SrBaO4 (Cmmm) (+1% (100) biaxial strain, out-of-plane dimension fixed) was studied in PBEsol (remark: doubtful: two programs disagree under PBEsol), where its ε(0) equals 25.

Ba4CaS5 (R-3m) was studied in PBEsol, where its ε(0) equals 14.